SrEuBr₂F₂ (P4mm)
functional: r²SCAN+rVV10
calculated minimum direct band gap: 1.38 eV